Calculated properties

Within DFT-r2SCAN, BaYCuAs$_{2}$ [R3m, #160] is found to have a density ρ of 5.83 g cm⁻³, an energy above the convex hull of competing phases of 32 meV/atom, a cohesive energy per atom of 4.40 eV per atom and a total DOS at the Fermi energy of 0.09 per eV per atom.